r2SCAN+rVV10 gives MgNiGa2 (Cmcm) a bulk modulus of 99 GPa.
r2SCAN+rVV10 gives LiSnSi3P4 (C2/m) a mean atomic volume of 20.7 Å³/atom.
r2SCAN+rVV10 predicts that Mo4N3 (Imm2) has a ρ of 9.36 g/cc, a decomposition energy ΔEd (compound minus competing phases) of -10 meV/atom, an energy of cohesion of 6.00 eV/atom and a density of states at the Fermi energy of 0.41 per eV per atom.
DFT-r2SCAN gives MgCd4O5 (310) (I4/m) a γ_surf of 0.79 J m-2.
DFT-r2SCAN gives TiCo2Ni (P4/mmm) a mean atomic volume of 11.6 Å³/atom.
DFT-r2SCAN predicts that Na2BeSiSe4 (C2) has an electron density-of-states effective mass of 0.47 m_0, a m*_DOS,h of 0.69 m_0, a smallest vertical gap to the next band up among states near the conduction band edge of 0.31 eV, an electron effective mass in the lightest direction of 0.46 m_0, an effective electron mass mn* in the direction of largest mass of 0.65 m_0 and an energy separation between the CBM and the opposite-spin conduction band edge of 0.00 eV.
the study of adsorption in HSE06+D4 (starting from r2SCAN's structures) predicts that PdSn2 (110) (Cmce) has a H* adsorption energy ΔE_ads (hybrid DFT, HSE06+D4) of 0.21 eV, a CO adsorption energy (HSE06+D4) of -0.86 eV and a ΔΔE_ads(H − CO) with the D4-corrected HSE06 hybrid functional of 1.07 eV.
r2SCAN+U predicts that NiAl2GeO6 (R3) (remark: the magnetic order is undecided) has a total magnetic moment per atom of 0.20 Bohr magnetons per atom.
r2SCAN+rVV10 predicts that SnSbSe2S2 (P-3m1) has a ρ of 5.15 g/cc, a decomposition energy ΔEd (compound minus competing phases) of 70 meV/atom, an energy of cohesion of 3.28 eV/atom and a density of states at the Fermi energy of 0.26 per eV per atom.
r2SCAN+U gives KLiCa2Mg2Mn2V2(PO4)6 (P1) a modulus of rigidity (G) of 49 GPa and an elastic modulus (E) of 126 GPa.
DFT-r2SCAN predicts that Ti8N9 (001) (C2/m) has a γ_surf of 1.17 J m-2.
a learned potential, on slabs that it relaxed and DFT didn't predicts that Hf6BiN2 (P-31m) has a Wulff-averaged surface energy from slabs optimized by a machine learning interatomic potential without DFT relaxation of 1.21 J m-2, a surface area share of the dominant form in the equilibrium morphology (slabs relaxed by ML potential, not DFT) of 49 %, a Wulff shape flatness (MLIP-relaxed slabs, no DFT relaxation) of 2.26, an elongation of the Wulff construction from slabs optimized with a machine learning interatomic potential but not with DFT of 1 and a sphericity Ψ of the Wulff construction from slabs optimized with a machine-learned interatomic potential and not with DFT of 0.84.
DFT-PBEsol gives BaCaPt4 (F-43m) an E_form of -0.81 eV/atom.
r2SCAN+rVV10 gives La4C9 (R3c) a modulus of rigidity (G) of 44 GPa and an elastic modulus (E) of 116 GPa.
r2SCAN+rVV10 predicts that CsCu2NbS4 (P2221) has a modulus of rigidity (G) of 16 GPa and an elastic modulus (E) of 40 GPa.
DFT-HSE06 predicts that SnS2 (P-3c1) has a calculated Eg of 2.38 eV. Experiment gives SnS2 (P-3m1) a band gap of 2.2 eV (n-type).